Calculated properties

According to r2SCAN, Ba3LaO4 [C2/m] has a density of states within about 0.2 eV of the Fermi level of 0.228 states/eV per atom.

At the PET-OMat-S (machine-learned potential) level, a LaPd2GeSb(110) slab [P4/nmm] (4.5-Å-thick slab) shows a surface energy of 0.84 J/m2.

At the r2SCAN level, a Ru2Co2CuAl5(101) slab [P4/mmm] (11.6-Å-thick slab) (remark: doubtful) shows a spin polarisation near the Fermi level of -9.00 %.

According to r2SCAN+D3(BJ), a two-dimensional (2D) nanosheet of Al2B4N5P [R3] (number of layers: 1) has a formation energy of -0.84 eV/atom.

At the optPBE-vdW level, Sc3PdO [Cmcm] shows a density of states within about 0.2 eV of the Fermi level of 0.858 states/eV per atom.

According to HSE06+D3(BJ), the N(O) defect (site 1 of 4) in CdSn3O4 [P2_1/m] (1-in-16 replacement) has a calculated widest gap near the Fermi level of 0.590 eV and a calculated gap between filled and empty levels of 0.000 eV.

According to HSE06, BiAs3Se6 [P2_1/m] has a calculated smallest direct gap of 1.239 eV and a hole mass (harmonic mean over directions) of 0.518 m_e.

According to r2SCAN, the Ge(P) defect in Mg3Pb3P2TeO14 [P321] (1-in-4 replacement) has a lattice constant a of 8.429 Å, a lattice constant c of 5.222 Å, a mean distance from the doped site to its 4 nearest neighbours of 1.754 Å and a change in volume per atom of 0.190 %.

According to PBEsol+D3(BJ), CdHg3Se2S2 [Cmm2] (remark: doubtful: it includes the strain energy of another functional's geometry) has an energy of mixing from CdHg3Se4 and CdHg3S4 in the P-43m structure of 4.416 meV/atom.

At the PBEsol level, an Al2Cu(010) slab [P2_1/m] (7.0-Å-thick slab) (remark: doubtful) shows a density of states within about 0.2 eV of the Fermi level of 0.302 states/eV per atom.

At the r2SCAN level, InGaPAs [Cm] shows a lattice constant a of 13.61 Å, a lattice constant b of 4.091 Å, a lattice constant c of 7.081 Å and a β of the conventional cell of 100.0 °.

At the r2SCAN+rVV10 level, Co3AsO8 [R-3m] shows a density of states within about 0.4 eV of the Fermi level of 0.488 states/eV per atom, a spin polarisation near the Fermi level of -75.28 % and a largest spin moment on one atom of 0.478 μB.